Computed values

At the r2SCAN meta-GGA level, Fe1 Nb1 Sb1 [F-43m, #216] shows a high-frequency dielectric constant of 21.92.
According to r2SCAN meta-GGA, the (100) surface plane of rock-salt LaSe [Fm-3m, #225] has a work function of 2.36 eV.
At the mBJ level, Ba2OTe [P4/nmm] shows a theoretical Eg^dir − Eg (mBJ) of 0.00 eV.
At the r2SCAN with the coupling to phonons level, Zr3TaC4 [Pm-3m] shows an electronic specific heat coefficient γ calculated with r2SCAN of 5.45 mJ/(mol K²).
According to r2SCAN, quasi-harmonic to first order, B1 Fe1 Si1 [C2/m, #12] has a r2SCAN-calculated average linear thermal expansivity at T = 300 K of 6.5 ppm/K, a mean αL (r²SCAN, 300–1000 K) of 8.1 ppm/K, a Grüneisen γ (300 K, r²SCAN) of 1.33 and a thermal pressure coefficient αK_T at 300 K calculated with r²SCAN of 3.98 MPa/K.
At the r2SCAN+rVV10 level, defect chalcopyrite CdAl2Te4 [I-4] shows a volumetric mass density of 4.97 g/cc, a formation energy ΔEcp relative to the most competing phases of -26 meV atom⁻¹ and an E_coh per atom of 3.25 eV atom⁻¹. Measurements on it find a density of 5.1 g/cm³ (defect chalcopyrite, structure assignment uncertain).
At the r2SCAN meta-GGA level, Hf1 O6 Rh1 Sr2 [C2/m, #12] shows an atomic volume of 12.8 Å^3/atom.
At the vdW-DF-cx level, Sb1 Te1 [P-3m1, #164] shows an enthalpy of formation of -0.09 eV atom⁻¹.
According to r2SCAN meta-GGA, MgC2O4 [P21/c] has a total magnetic moment per atom of 0.00 μ_B/atom.
At the perturbation theory (r2SCAN) level, Rb2 Te2 [P-62m, #189] shows a high-frequency dielectric constant ε∞ used in the AMSET calculation of 4.0.
According to r2SCAN+rVV10, Cl6 Na2 Rb1 Sc1 [C2, #5] has a volumetric mass density of 2.15 g/cc, a formation energy ΔEcp relative to the most competing phases of 27 meV atom⁻¹ and an E_coh per atom of 3.85 eV atom⁻¹.
At the AMSET without the carriers' screening of phonons (r2SCAN's bands fitted to HSE06's, with spin-orbit coupling) level, Cs2 S7 Sb4 [C2/c, #15] shows an n-type carrier mobility at 600 K computed with AMSET of 4 cm²/Vs, an AMSET power factor at 600 K and optimal electron doping of 2.9 μW/(cm K²), an AMSET-predicted Seebeck coefficient α at 600 K for 10¹⁹ cm⁻³ electron doping of -415 uV/K, a peak n-type ZT at 600 K with an assumed lattice thermal conductivity of 0.16, an AMSET electron mobility along the second-best axis at 600 K of 4 cm²/Vs and a Fröhlich scattering rate for electrons in the pristine material at 600 K of 535.7 per ps.
At the BSE on r2SCAN level, ZnHPO4·H2O [P1, #1] shows an O K-edge linear dichroism of 1.88 Mb and a Bethe-Salpeter exciton binding energy Eb of the first O 1s absorption peak of -1.1 eV.
At the Boltzmann equation in PET-MAD, on a structure that the potential relaxed and DFT didn't, with Mg's mass set to 65.4 level, Mg2 O5 Te1 [C2/c, #15] (temperature: 300, mass of: Mg, mass: 65.4) shows a relative coherence contribution to the lattice thermal conductivity at 300 K (BTE, machine-learned potential, mass of one element modified) of 4.49 %, a relative contribution of four-phonon processes to the scattering of heat-carrying modes at 300 K, from the Boltzmann transport equation with a machine-learned potential and one element's atomic mass modified of 5.3 %, a mean free path above which phonons carry half of the heat at 300 K (Boltzmann transport equation, machine-learned potential, altered mass for one element) of 43.2 nm, a κL along a at 300 K (MLIP + BTE, one element's mass changed) of 7.37 W/(m·K), a BTE-calculated LTC along the b axis at 300 K using a machine-learned force field with one element assigned a different mass of 7.34 W/(m·K) and a c-axis lattice thermal conductivity κl at T = 300 K from Boltzmann transport with a machine-learning force field (MLFF) and a modified mass for one atomic species of 9.17 W/(m·K).
According to the Bethe-Salpeter equation for an X-ray absorption spectrum (on r2SCAN's bands), Al1 Li1 S4 Sn1 [I-4, #82] has a σ_abs at the first S K-edge XAS peak (BSE) of 0.22 Mb.
At the optB86b-vdW level, Bi1 Se2 [C2/m, #12] shows an atomic volume of 27.6 Å^3/atom.
At the DFT (r2SCAN) level, TaVO4 [I41md] (start: r²SCAN) shows a starting DFT (r2SCAN) gap for G0W0 of 0.53 eV.
At the r2SCAN+rVV10 level, Rb2TiTeO6 [R3] shows a modulus of rigidity of 36 GPa and a Young's modulus E of 93 GPa.
At the r2SCAN+rVV10 level, C2 N4 Si1 [Pn-3m, #224] shows an enthalpy of formation of -0.21 eV atom⁻¹.
According to r2SCAN meta-GGA, Mn3 Pt5 [Cmmm, #65] has a hyperbolic window width ΔE of 0.00 eV, a chroma C* of 4, a lightness index L* of 82, a CIELAB red–green component of -2, a b* component in CIE L*a*b* color space of -3 and a minimum plasma energy over polarizations of 4.16 eV.
According to r2SCAN+U, Cu1 Mg1 O8 S2 [P2_1/c, #14] has a thermal-conductivity-weighted median phonon mean free path Λ50 at 300 K (Boltzmann transport, r2SCAN with Hubbard U) of 20.4 nm and a 4-phonon to total scattering rate ratio τ_4ph⁻¹/τ_tot⁻¹ for heat-carrying modes (phonon BTE, r2SCAN+U, 300 K) of 16.8 %.
According to Boltzmann equation in r2SCAN+rVV10, with Se's mass set to 32.1, In1 Se3 Si1 [P-31m, #162] (temperature: 300, mass of: Se, mass: 32.1) has a share of κ_lat due to interband phonon tunnelling at 300 K (r2SCAN, Boltzmann equation, mass substitution on one element) of 3.39 %, a four-phonon scattering fraction for heat-carrying modes at 300 K from the Boltzmann transport equation with r2SCAN and an altered atomic mass for one element of 6.3 %, a mean free path above which phonons carry half of the heat at 300 K (Boltzmann transport equation, r²SCAN, altered mass for one element) of 91.0 nm, a κL along a at 300 K (BTE, r2SCAN, one element's mass modified) of 4.90 W/(m·K), a κl,b (300 K, BTE, r2SCAN, mass substitution on one element) of 4.90 W/(m·K) and a κph ∥ c (300 K, phonon BTE, DFT-r2SCAN, modified mass for one element) of 2.16 W/(m·K).
At the r2SCAN+rVV10 level, the (100) surface plane of Cu2 S2 Te1 [C2/m, #12] shows a surface energy σ of 0.25 J/m^2.
According to DD-RSH-CAM with spin-orbit coupling, Cd2 Cu1 Ga1 Te4 [I-42m, #121] has a theoretical Eg^dir − Eg (DD-RSH-CAM) of 0.00 eV.